Formula  Space group  Case  Functional  Remark  Result
one added water molecule (whole or as two hydroxyls) in amorphous In-Zn oxide (In:Zn = 5:1)  -  mean over sites beside voids  r²SCAN  a learned potential made the glass; not checked against measurements, and a related check on crystals missed  ΔE(molecule → 2 OH) -0.67 eV
amorphous SiO2 with 4.1 OH per nm²  -  reaction [C2H3O2]* + Ru(EtCp)(NC4H4) → EtCp* + [C2H3O2]Ru(NC4H4) (Ru(EtCp)(NC4H4) = (ethylcyclopentadienyl)(pyrrolyl)ruthenium) at a full inhibitor layer of acetic acid (bound by AcOH + OH* → C2H3O2* + H2O; 3.4 per nm²), less one molecule per cell,, 1.45 nm² cell  r2SCAN+rVV10  not checked against measurements; from a constrained structure, not a true saddle; one patch of a glass that a learned potential made; the slab has a lower form  energy of the transition state with respect to the separated reactants 2.46 eV; E_TS − E_IS, with the adsorbed state as initial state (IS) 3.48 eV
Cu(111) (clean surface)  -  (diisopropylamino)silane adsorbed on a full inhibitor layer of butanethiol (bound by BuSH → C4H9S* + ½ H2; 6.1 per nm²), surface cell area 1.48 nm², p = 10 Pa  transition-state theory on r2SCAN+rVV10  not checked against measurements; with estimated vibrations  log10 of the equilibrium fractional coverage by the intact molecule at 250 °C, ignoring reactions -11.0
Ge(100)-2×1 saturated with one OH and one H per dimer (OH groups aligned on one side of the row)  -  band of the skeletal bend at Hf bonded to three N and O (mixed with the torsion of CH3 bonded to N; skeletal bend at N bonded to two C and Hf; one mode per cell) at the reacting site after the step O-H* + Hf(NMe2)4 → O-Hf(NMe2)3* + HNMe2, 1.3 nm² surface cell  r2SCAN+rVV10  not checked against measurements; this method's intensities are noisy on Si and Ge, and weak ones by twofold or more; the product may have lower forms  IR intensity per cell with the field normal to the surface 3.2 km/mol
amorphous InGaZnO4 cooled from the melt at 270 K/ps  -  O atom (bonded to 1 In, 1 Ga and 2 Zn; 3.63 Å from the defect) at an O vacancy (charge 0; the missing O was bonded to 1 In and 3 Zn; nearest metals In at 1.4 Å, Zn at 1.7 Å, Zn at 2.1 Å, Zn at 2.4 Å and Ga at 3.7 Å)  LAK on r2SCAN geometries  such values missed their lab check; a learned potential made the glass  ¹⁷O quadrupolar coupling constant C_Q -3.04 MHz
an isolated pair of neutral Ag and Pt atoms  -  lowest electronic state found, positive if the Pt end is positive  scalar-relativistic r2SCAN  -  μ at 1.5 Å separation 0.11 D; μ at 1.6 Å separation -0.40 D; μ at 1.8 Å separation -1.19 D; μ at 2 Å separation -1.56 D; μ at 2.2 Å separation -1.77 D; μ at 2.4 Å separation -2.15 D
gaseous SiH3(dmae)  -  name: (2-dimethylaminoethoxy)silane  ωB97M-V without VV10//ωB97X-D3(BJ)  -  electric dipole moment 3.50 D
the reaction Al(CH3)3Cl* + RuCl3* → Al(CH3)2Cl* + Ru(CH3)Cl3* on Ru(0001)  -  -  harmonic transition-state theory on optB88-vdW//rev-vdW-DF2  the same calculation in rev-vdW-DF2 missed its lab check on barriers; a bond is so stretched that an adsorbate may be little more than its pieces; the barrier may be far too high, as the path may not begin at the reactant's lowest pose; the path may not begin at the reactant's pose; only an estimate, as no saddle converged  200 °C forward rate constant per site at unit coverages, log10(k/s⁻¹) 0.5; 300 °C forward rate constant per site at unit coverages, log10(k/s⁻¹) 3.0; 400 °C forward rate constant per site at unit coverages, log10(k/s⁻¹) 4.7
F⁻-mediated aqueous Si–N bond hydrolysis in the SiF3-N(SiH3)2 cluster model of SiN_x  -  associative attack at 1 molar etchant, with 3 more water molecules included explicitly  ωB97M-V/C-PCM//B3LYP-D4  this method missed its lab check; the change with temperature is unreliable; ωB97M-V's Si-N barriers are far below those from measured etch rates  log10 of the pseudo-first-order Eyring rate constant per bond in s⁻¹ at 80 °C and 1 mol/L etchant 3.4
thermal atomic layer deposition of CoSi from CoCl2, followed by Si2Cl6 and then H2, on the mixed Co/Si-terminated CoSi(100) surface  -  doses: 10 Pa for 2 s then 100 Pa for 10 s then 100 Pa for 10 s, with 5 s purges  a mean-field microkinetic model on r2SCAN+rVV10//rev-vdW-DF2 (worse than guessing on published processes)  this model missed its lab check; growth from the precursor alone may be false; some by-products' volatility is assumed; the slab's lower magnetic state isn't used; the window has gaps; a dose's limit may be the assumed depth at some temperatures; near this end, growth that counts as self-limited may still rise with the dose  upper temperature limit of the ALD window (scanned from 50 to 400 °C) 400 °C
hydroxylated monoclinic HfO2(-111), with 2.3 terminal OH and 2.3 bridging OH per nm²  -  W atom (bonded to 6 F, and to 2 O of the surface) of intact adsorbed WF6, coverage 0.76 per nm²  r2SCAN ΔSCF on r2SCAN+rVV10 geometries  its lab check passed, but had no case like this; its calibration, in a metal, may not carry over; less sure, as electrons probably drifted into a level that the hole pulls down; functionals disagree widely; less sure for a transition metal in a compound  W 4f7/2 binding energy (referenced to the vacuum level of the adsorbate-free surface, calibrated to one measured line) 42.40 eV
wurtzite BeO  P63mc  Ti on Be's site  HSE06  this method missed its lab check on levels  emission FWHM at 300 K for hole capture in charge state 0 0.84 eV
the gas-phase reaction [BH2I]2 → 2 BH2I  -  -  a collision-limit estimate on ωB97M-V//PBE0-D3(BJ)  not checked against measurements  upper-bound log10 k(p→∞) at 200 °C, with k in s⁻¹ 6.9; upper-bound log10 k(p→∞) at 300 °C, with k in s⁻¹ 8.9; upper-bound log10 k(p→∞) at 400 °C, with k in s⁻¹ 10.3
gas-phase ion-pair formation e⁻ + TaO(OMe)2 → Ta(OMe)2⁺ + O⁻ + e⁻  -  -  CCSD(T)//ωB97X-D3(BJ)  not checked against measurements; a ground state's spin is unsure  reaction threshold energy from thermochemistry at 0 K 12.97 eV
vitreous Al2O3  -  one H2 molecule, lowest-energy interstitial site of one cell, centre 2.46 Å from the nearest pristine host atom, shortest contact with the host H···O 2.15 Å  PBE0-D3(BJ) on r2SCAN+rVV10 geometries  not checked against measurements; a learned potential made the glass  binding energy of the dissolved species in the host (free gas as zero, negative if bound) -0.12 eV
the gas-phase dissociative electron attachment e⁻ + ZnCl(O2CH) → Zn(O2CH) + Cl⁻  -  -  r2SCAN-D4//ωB97X-D3(BJ)  not checked against measurements  reaction threshold energy from thermochemistry at 0 K 0.78 eV
the aqueous cleavage of the Si-Si bond of SiF-Si at a corner of a ten-atom cage cut from silicon and capped with H, as on a (111) face (a cluster model of silicon) by HF  -  3 further explicit waters, etchant at 1 mol/L, associative path  LC-ωPBE-D3(BJ)/SMD//B3LYP-D4  this method missed its lab check; the change with temperature is unreliable; a lower path may exist  log10 of the pseudo-first-order Eyring rate constant per bond in s⁻¹ at 80 °C and 1 mol/L etchant -7.0
SiHF(ads) → SiH(ads) + F(ads) on NiSi(111) with mixed Ni/Si termination  -  -  r2SCAN+rVV10//rev-vdW-DF2  the same calculation in rev-vdW-DF2 missed its lab check; the surface itself rearranges  intrinsic activation energy of the surface step, from the adsorbed reactant 0.25 eV
H atom loss from gaseous CHFI to form CFI  -  -  B2GP-PLYP-D3(BJ)//ωB97X-D3(BJ)  not checked against measurements  bond dissociation energy at 0 K 3.39 eV
isolated S⁰–Hg⁰ atom pair  -  lowest-lying state found, unrestricted orbitals  scalar-relativistic r2SCAN  -  ⟨S²⟩(R = 0.3 Å) 0.00; ⟨S²⟩(R = 0.35 Å) 0.00; ⟨S²⟩(R = 0.4 Å) 0.00; ⟨S²⟩(R = 0.45 Å) 0.00; ⟨S²⟩(R = 0.5 Å) 0.00; ⟨S²⟩(R = 0.6 Å) 0.30
one Br atom on free-standing graphene with a single C vacancy  -  at the transition state for passing through  rev-vdW-DF2 on r2SCAN+rVV10 geometries  -  net magnetic moment 1 Bohr magnetons
O adlayer on the Al-terminated Al3Ti(110) surface  -  supercell area of 1.4 nm²  rev-vdW-DF2  not checked against measurements; lies above a mixture of thinner and denser layers in rev-vdW-DF2  E_f per adsorbate at 2.1 nm⁻² (average, referenced to O2(g)) -4.32 eV; E_f per adsorbate at 4.3 nm⁻² (average, referenced to O2(g)) -4.21 eV; E_f per adsorbate at 6.4 nm⁻² (average, referenced to O2(g)) -4.19 eV
hydrogenated amorphous silicon carbonitride (a-SiCN:H, 21 at.% H, Si46N32C26H28 cell)  -  reaction Si-H + HF → Si-F + H2 of one molecule with one Si-H bond, at one 1.49 Å bond picked as typical, with the attacked Si bonded to H at 1.49, N at 1.81, C at 1.94 and C at 2.13 Å, and the leaving H to 1 Si  r2SCAN+rVV10  the glass is a bond-switching model; this glass's gap and easiest reactions may be those of defects  calculated E_g (Γ point, unreacted cell without the molecule) 1.77 eV; calculated Γ–Γ gap of the periodic cell at the reactant-complex geometry 1.66 eV; calculated E_g(Γ) at the transition state 1.61 eV; calculated E_g (supercell, Γ, product state) 1.75 eV
amorphous In-Ga oxide (In:Ga = 3:1)  -  O atom (of a hydroxyl; neighbours In at 2.08 Å (which has 6 O), In at 2.17 Å (6 O), In at 2.18 Å (6 O); H at 1.058 Å; 1.06 Å from the defect) at interstitial H (charge -1; as a hydroxyl; nearest metals Ga at 2.5 Å, Ga at 2.5 Å, In at 2.5 Å, In at 2.6 Å and In at 2.7 Å)  LAK on r2SCAN geometries  such values missed their lab check; a learned potential made the glass; metals trap two of the electrons, and in HSE06 such forms are almost never as stable as charge +1; the sign means little, as η is near 1  ¹⁷O quadrupolar coupling constant C_Q 1.40 MHz; EFG asymmetry parameter η 0.94
gas-phase dissociation GeMe2 → GeMe + CH3  -  -  ωB97M-V//ωB97X-D3(BJ)  not checked against measurements; a structure keeps a stray imaginary mode  bond dissociation energy at 0 K 2.73 eV
MoF6 on clean β-Mo2N(001)  -  associative (non-dissociative) adsorption at 0.69 nm⁻²  r2SCAN+rVV10  partly dissociated, with a bond stretched by over 18%; the surface is metastable, as it has a lower form  surface deformation energy 0.68 eV; E(adsorbate in adsorbed geometry) − E(relaxed free adsorbate) 5.25 eV; interaction term of the adsorption energy, with adsorbate and surface in their deformed geometries -10.51 eV; nonlocal dispersion contribution to the adsorption energy -0.57 eV
single Ir adatom on free-standing pristine monolayer 1H-MoS2 under 4% biaxial tensile strain  -  -  HSE06+rVV10 on r2SCAN+rVV10 geometries  the same calculation in r2SCAN+rVV10 missed its lab check  E_ads at the most favorable site, referenced to the isolated atom, positive for binding 3.86 eV; E_TS (through-sheet penetration, free atom = 0) -2.51 eV
cyclo[C(CH2CH3)CH2CH2CH2CHCH]_ads → cyclo[C(CH2CH3)CH2CH2CHCHCH]_ads + H_ads at the molybdenum (110) surface  -  -  optB88-vdW//rev-vdW-DF2  not checked against measurements  reaction energy with each species adsorbed separately -0.62 eV
β-Si3N4(0001) surface with 6.0 NH2 and 6.0 NH groups per nm²  -  Hf atom (in H7HfIN3Si; bonded to 3 N, and to 4 N of the surface) of the adsorbed product of the step Hf-N-H* + SiH2I2 → Hf-N-SiH2I* + HI (earlier: HfCl4 binds at N-H and loses Cl as HCl, then NH3 replaces the grafted group's Cl with NH2, releasing HCl (three times)), θ = 0.67 nm⁻²  r2SCAN ΔSCF on r2SCAN+rVV10 geometries  its lab check passed, but had no case like this; its calibration, in a metal, may not carry over; the product may have lower forms; less sure for a transition metal in a compound  Hf 4f7/2 binding energy (referenced to the vacuum level of the adsorbate-free surface, calibrated to one measured line) 19.36 eV
Si  Fd-3m, no. 227  Si_i at the interstitial-type Frank partial, Burgers vector 1/3⟨111⟩, line along ⟨110⟩, fault plane (111), core structure: 5/7 ring, with every atom fourfold, one defect per 15.4 Å of line  r²SCAN  -  lowest-energy site to core center distance (q = 0) 1.7 Å; Voronoi excess volume, before segregation, of its most favourable core site at charge 0 3.0 %
crystalline ZnF2  P42/mnm  etch reaction ZnF2(s) + HCl(g) → ZnFCl(g) + HF(g)  rev-vdW-DF2//r2SCAN+rVV10  only r2SCAN+rVV10 has a lab check's verdict  overall reaction energy, normalized per atom removed 1.55 eV
isolated Ag⁰–Sn⁰ atom pair  -  ΔE = E_pair − ΣE_atom, lowest electronic state identified  scalar-relativistic LDA  not checked against measurements  energy relative to the separated atoms at R = 0.8 Å 648.0 eV; energy relative to the separated atoms at R = 0.9 Å 406.6 eV; energy relative to the separated atoms at R = 1 Å 262.2 eV; energy relative to the separated atoms at R = 1.1 Å 170.8 eV; energy relative to the separated atoms at R = 1.2 Å 110.1 eV; energy relative to the separated atoms at R = 1.3 Å 69.84 eV